Computed values

We ran mBEEF on cubic Pd$_3$In in Pm$\bar{3}$m, #221 ([110] axis strained uniaxially by +0.8%) and found that its average DOS within approximately ±0.2 eV of the Fermi level is 0.781 states/eV per atom, its average band velocity magnitude at E$_F$ is 3.702 10⁵ m/s, its strain-induced change in total energy is 0.287 meV/atom and its σ (uniaxial, tension positive) is 0.761 GPa. When cubic HfAuCu$_4$ in F$\bar{4}$3m, #216 (external pressure of 2 GPa) is calculated with r2SCAN+SOC, the average DOS within approximately ±0.2 eV of the Fermi level is 0.500 states/eV per atom. When hexagonal TaP in P$\bar{6}$2m, #189 is calculated with DFT-r2SCAN, the average DOS within approximately ±0.2 eV of the Fermi level is 0.380 states/eV per atom. When cubic MgRh$_2$Si in Fm$\bar{3}$m, #225 is calculated with HSEsol, the average DOS within approximately ±0.2 eV of the Fermi level is 0.178 states/eV per atom and the average band velocity magnitude at E$_F$ is 6.939 10⁵ m/s.